DFT results

At the r2SCAN+rVV10//rev-vdW-DF2 level, an adlayer of atomic Si on Si-terminated C49-TiSi2(021) (axes a < c < b) (1.36 nm² cell) (remark: not checked against measurements) shows an average formation energy per adsorbed species at 0.7 per square nanometre, relative to SiH4 and H2 in the gas phase of -0.20 eV, an average formation energy per adsorbed species at 3.7 per square nanometre, relative to SiH4 and H2 in the gas phase of -0.48 eV, an average formation energy per adsorbed species at 13.3 per square nanometre, relative to SiH4 and H2 in the gas phase of -0.13 eV and an average formation energy per adsorbed species at 15.5 per square nanometre, relative to SiH4 and H2 in the gas phase of -0.08 eV.

At the r2SCAN meta-GGA level, Y_Nb at the (112) CTB in Nb [Im-3m, no. 229] (after sliding sideways from the ideal structure) shows a Bader charge of Y at the site nearest the fault plane of 1.12 e, a distance between yttrium and its closest atom, for Y on the site nearest the fault plane of 2.914 Å, a QTAIM charge of Y at a site remote from the fault of 1.12 e, a shortest bond length of Y in the bulk-like region away from the fault of 2.977 Å and a relaxation volume Ω_rel in the bulk-like region distant from the fault of 9.3 Å3.